Simulation summary

TiN: the TiN(001) surface with 1 C, 1 O and 2 H added, and 1 Ti removed, structure a44e29
functional: PBEsol
energy referenced to the starting point: -1.40 eV

Si: the Si(001) surface with 2 Ge and 3 H added, structure fbc635
functional: r²SCAN
energy referenced to the starting point: -0.29 eV